First-principles data

* cubic Hg7SnP4Br6 (space group P213): HSE06 calculated bandgap energy 2.8 eV
* orthorhombic Cu3SeCl2 (space group Imm2), (031) surface: r2SCAN surface energy γ 0.2 J m⁻²
* BaSc4Ir3Zn (space group P4/nmm), (001) surface: PBEsol workfunction 2.3 eV
* Tl15Sr16AuBr32Cl16 (space group P2): r2SCAN incompressibility 19 GPa
* Ba3Mg2Cu2P4 (space group P-3m1): the study of doping limits (r2SCAN, against HSE06's band edges) p-type Fermi level limit above Ev -0.60 eV, n-type dopability limit below the conduction-band minimum (CBM) 0.18 eV
* ilmenite-type LiAsO3 (space group R-3): r2SCAN+rVV10, averaged at 300 K average hole effective mass 4.73 m_e
* tetragonal Cu2Cd5InS8 (space group P-42m): r2SCAN incompressibility 65 GPa
* tetragonal Cs2TaVN4 (space group I-4): r2SCAN+rVV10 E_form -1.1 eV/atom
* triclinic IrSi5P3 (space group P1): r2SCAN modulus of elasticity in shear 96 GPa, elastic modulus 231 GPa
* cubic ScHf3N4 (space group Pm-3m): r2SCAN net magnetic moment μ 0.0 μB/atom
* Sr2Ta2O7 (space group Cmcm): HSE06 calculated smallest direct gap 4.50 eV, bandgap calculated with spin–orbit coupling (SOC) 4.47 eV, calculated density 6.99 g cm⁻³, formation energy ΔEcp relative to the most competing phases -21 meV atom⁻¹; vs observed: band gap 4.6 eV (powder), band gap 4.5 eV
* rhombohedral ordered BSe0.5S0.5 (space group R3m), gap: HSE06, wavelength: 589, thickness: 500: r2SCAN with independent particles and HSE06's gap, at 589 nm n at 589 nm (for ħω < direct Eg) 2.61, birefringence at 589 nm (if below the direct band gap) 0.453
* orthorhombic Pb3O4 (space group Pbam), (100) surface: r2SCAN surface energy γ 0.3 J m⁻²
* Co4AlN5 (space group I-4): r2SCAN volume 10 Å³/atom
* trigonal Hf2(CN2)N2 (space group P-3m1): the study of doping limits (r2SCAN, against HSE06's band edges) p-type Fermi level limit above Ev 0.70 eV
* Ni3Ga3Ge2 (space group R3m), (0001) surface: RPBE RPBE-calculated adsorption energy E_ads for OH 0.12 eV, RPBE-calculated adsorption energy E_ads for H2O -0.04 eV, RPBE adsorption energy difference (OH minus H2O) 0.15 eV